First-principles data

Zn2SnO4 (P4122) with W at 3.1×10²¹ cm⁻³ on 25% of Sn sites, periodic charge-neutral doping, pristine r2SCAN lattice constants, SOC not included | DFT (r2SCAN) (remark: not checked against measurements; dopant states pin the Fermi level, so the carrier count is an estimate) | share of the conduction band edge on W 10 % | spin splitting of the conduction band edge (minority minus majority) 0.115 eV